[DFT-r2SCAN] Ti3Nb2Sb in P-3m1 (remark: the magnetic order is undecided): magnetization M = 0.00 Bohr magnetons per atom
[DFT-HSE06] MgZnTe2 in P-4m2: magnetization M = 0.00 Bohr magnetons per atom
[DFT-r2SCAN] Y4N2SeS2 in C2/m: magnetization M = 0.00 Bohr magnetons per atom
[DFT-r2SCAN] Hf3Fe3GaGe2 in P-62m: magnetization M = 0.00 Bohr magnetons per atom